crystal & system & functional & remark & √(C$_{33}$^D/ρ) [km s⁻¹] \\
\hline
wurtzite Al$_{0.67}$Sc$_{0.33}$N alloyed with Ga at 16.7% of the cation sites & (0001) thin film under 0% biaxial strain, one quasirandom Al$_{24}$Sc$_{16}$Ga$_{8}$N$_{48}$ supercell & DFT-PBEsol & not checked against measurements & 7.98 \\
wurtzite GaN alloyed with Mg and Ta at 4.17% and 2.08% of the cation sites, respectively & fully relaxed, single Ga$_{45}$Mg$_{2}$TaN$_{48}$ SQS & DFT-r2SCAN & not checked against measurements & 7.90 \\
wurtzite Al$_{0.75}$Sc$_{0.25}$N alloyed with La at 4.17% of the cation sites & fully relaxed, single Al$_{34}$Sc$_{12}$La$_{2}$N$_{48}$ SQS & r²SCAN+rVV10 & - & 8.97 \\
wurtzite AlN alloyed with Y at 16.7% of the cation sites & (0001) thin film under 0% biaxial strain, one quasirandom Al$_{40}$Y$_{8}$N$_{48}$ supercell & r²SCAN+rVV10 & not checked against measurements & 9.30 \\